DFT results

Q: What does SevenNet-0 (machine-learned potential) give for gadolinium oxybromide in P4/nmm?
A: The lowest zone-center optical phonon frequency (negative if imaginary) is -196.4 cm^-1.